{"compound": "AlCrTe4", "space_group": "P2/m", "method": "r²SCAN+rVV10", "layer spacing in the crystal [Å]": 6.21, "shortest contact between layers [Å]": 3.70}
{"compound": "PSe2", "space_group": "C2/m", "method": "r²SCAN+rVV10", "layer electron affinity [eV]": 4.04, "layer thickness between outermost nuclei [Å]": 2.95, "layer spacing in the crystal [Å]": 4.99, "shortest contact between layers [Å]": 3.35}
{"compound": "Au3In", "space_group": "Pmmn", "system": "(001) surface, ending in AuIn over 2 Au", "method": "r²SCAN", "outer atoms move out from slab middle (Au) [Å]": -0.21, "outer atoms move out from slab middle (In) [Å]": -0.08}
{"compound": "ScPtP(100) surface", "space_group": "Pnma", "system": "Sc termination above Pt", "method": "r²SCAN", "surface energy [J/m²]": 1.60}